Task: estimate the PET-OMat-S (machine-learned potential) result for Bi5SiS5 (C2/m).
Answer: volume 27.2 Å³/atom

Q: What does DFT-PBEsol give for body-centered cubic Mo (uniaxial strain ∥ [001]: +2.4%) (remark: doubtful)?
A: The energy relative to the unstrained cell is 11.35 meV/atom.

Q: What does DFT-r2SCAN give for CaInSn (P63/mmc) (remark: without LO-TO splitting)?
A: The top optical phonon is 228 cm-1.

Task: estimate the DFT-PBEsol result for Zn3Hg3S5Se (P1).
Answer: hole mass (harmonic mean over directions) 0.184 m_e

Q: What does DFT-HSE06 give for TiNb3W3Al (R3) (uniaxial strain ∥ [11-20]: +1.5%)?
A: The volume is 16.6 Å³/atom.

Q: What does DFT (LDA) give for CSe2 (P42/mnm) (at 2 GPa, initial structure P41212)?
A: The theoretical band gap is 0.97 eV.

Task: estimate the DFT-PBEsol result for BaPdAgGa (R3m).
Answer: bulk modulus 54 GPa

Q: What does DFT-HSE06 give for MoPt7 (P-6m2)?
A: The bulk modulus is 284 GPa.